DFT results

Task: estimate the r2SCAN+rVV10 result for SnS-structured monolayer GeSe (at -2% strain along the armchair axis with the other axis held, in a form that is relaxed from a start with the two planes slid opposite ways, and the metals close together between the chalcogens, on the polar form's lattice) (remark: not checked against measurements; the gap closes away from the polar form, so it's sensitive to the k-mesh).
Answer: relative energy (polar phase set to zero) -83.69 meV per 4-atom cell